Computed values

- C₃Si₅ (Amm2, #38): r²SCAN density of states within about 0.2 eV of the Fermi energy 0.223 states/eV per atom